DFT results

| formula | symmetry | case | functional | remark | electron band mass [m_0] |
|---|---|---|---|---|---|
| rhombohedral HgGaAlO₄ | No. 160 | +1.5% shear strain between [11-20] and [0001] | DFT (PBEsol) | doubtful: the cells may differ in a second way, such as a distortion that only some of them made, so their differences needn't come from the stated change | 0.30 |
| orthorhombic lead zirconate titanate 50/50 | No. 38 | -1% uniaxial strain along [100] | vdW-DF-C09 | - | 0.31 |
| Sc4GaN5 | R-3m | - | DFT (PBEsol) | doubtful: the gap is so narrow that the bands may be inverted | 0.29 |
| Li2O | Fm-3m | at 3 GPa | GLLB-SC | - | 0.58 |
| monoclinic InGaN₂ | No. 8 | - | DFT (PBEsol) | - | 0.06 |
| tetragonal Rb₃NbO₈ | No. 121 | on the lattice of K3NbO8 | r2SCAN meta-GGA | - | 2.39 |
| orthorhombic hafnium titanate | No. 47 | -1.5% uniaxial strain along [010] | DFT (PBE) | doubtful | 1.01 |
| trigonal LuAgZnP₂ | No. 156 | - | DFT (PBE) | doubtful | 0.36 |
| tetragonal Cs₂SnICl₅ | No. 107 | -1.5% biaxial strain in the (100) plane | DFT (PBE) | - | 0.54 |
| Mo₂S₃Se | - | ultrathin sheet, -1.5% uniaxial strain along a shortest lattice vector | SCAN | - | 0.47 |
| In₂Ga₂SSe₃ | - | ultrathin sheet | DFT (PBE) | - | 0.21 |
| GaAlPSb | Pmm2 | - | PW91 | doubtful: the gap is so narrow that the bands may be inverted | 0.15 |
| rhombohedral yttrium monoaluminate | No. 155 | - | DFT (PBEsol) | - | 0.39 |
| rhombohedral Zn₅SSe₂Te₂ | No. 160 | +2.4% uniaxial strain along [11-20], other dimensions held | DFT (PBE) | doubtful: the differences between the cells may be largely numerical noise or rounding | 0.08 |
| trigonal Sr₂CaO₃ | No. 164 | - | DFT (PBE) | - | 0.54 |
| Sn2HfGeN4 | Cm | +2.25% uniaxial strain along [100] | LAK | - | 0.51 |